Compound & Space group & Case & Method & Remark & Result \\
\hline
Ta5As4 & I4/m & (110) surface, 6.9 Å film & PBEsol & - & density of states within about 0.2 eV of the Fermi level 0.469 states/eV per atom \\
(10-10)-oriented molybdenum mononitride surface & No. 194 & film thickness 9.8 Å & PBE & - & density of states within about 0.2 eV of the Fermi level 0.502 states/eV per atom \\
(1 0 0)-oriented Fe2GaAs surface & No. 4 & film thickness 4.5 Å & LDA & doubtful & density of states within about 0.2 eV of the Fermi level 1.382 states/eV per atom \\
(11-20)-oriented ZrMoN2 surface & No. 187 & film thickness 8.9 Å & PBE & - & density of states within about 0.2 eV of the Fermi level 0.658 states/eV per atom \\
(0 0 1)-oriented NaCl-type lanthanum arsenide surface & - & film thickness 12.4 Å & PBE+SOC & doubtful & density of states within about 0.2 eV of the Fermi level 0.049 states/eV per atom \\
PdNiGaAs & Pmn21 & (010) surface, 5.6 Å film & LDA & doubtful & density of states within about 0.2 eV of the Fermi level 0.474 states/eV per atom \\
(11-20)-oriented ordered Ta0.5Nb0.5C surface & No. 187 & film thickness 6.1 Å & PBEsol & - & density of states within about 0.2 eV of the Fermi level 0.413 states/eV per atom \\
ordered CuS0.5Te0.5 & No. 99 & - & PBE+D3 & - & density of states within about 0.2 eV of the Fermi level 0.609 states/eV per atom; mean Fermi velocity 4.443 10⁵ m/s \\
(1 0 0)-oriented Li7Sn2 surface & No. 65 & film thickness 9.7 Å & PBEsol & - & density of states within about 0.2 eV of the Fermi level 0.227 states/eV per atom \\
In2GaSeS3 & No. 156 & 2D sheet, 1 ML & r²SCAN+rVV10 & - & density of states within about 0.2 eV of the Fermi level 0.421 states/eV per atom \\
(1 0 0)-oriented orthorhombic TiNiSi surface & - & film thickness 6.2 Å & PBEsol & - & density of states within about 0.2 eV of the Fermi level 0.815 states/eV per atom \\
copper(II) selenide & No. 129 & - & PBE+D3(BJ) & - & density of states within about 0.2 eV of the Fermi level 0.680 states/eV per atom; mean Fermi velocity 4.740 10⁵ m/s \\